DFT results

crystal	space group	theory	crystallographic density Dx [g/cc]	decomposition energy ΔEd (compound minus competing phases) [meV/atom]	atomisation energy per atom [eV atom⁻¹]	density of states at the Fermi level [per eV per atom]
Y4Rh2N	Fd-3m, #227	r²SCAN	6.86	116	5.58	0.74